{"formula": "Se4 Ta1 V1", "sg": "Cmmm", "xc": "DFT-PBE", "lattice constant a [Å]": 8.665, "lattice constant b [Å]": 8.858, "lattice constant c [Å]": 3.572, "density [g/cm³]": 6.636, "mean distance to the nearest neighbour [Å]": 2.515, "shortest distance between two atoms [Å]": 2.477}